First-principles data

Formula  System  Method  Remark  Shift of the onset of the O K-edge absorption (relative to the same atom without the defect) [eV]  Shift of the centroid of the O K-edge absorption (relative to the same atom without the defect) [eV]
amorphous InGaZnO4  O atom (of a hydroxyl; neighbours In at 2.12 Å (which has 6 O), In at 2.13 Å (6 O); H at 0.963 Å; 0.96 Å from the defect) at interstitial H (charge +1; as a hydroxyl; nearest metals In at 2.6 Å, In at 2.7 Å, Ga at 3.0 Å, Ga at 3.0 Å and Zn at 3.4 Å)  LAK with a full core hole on r2SCAN geometries  such values missed their lab check; a learned potential made the glass  1.27  0.90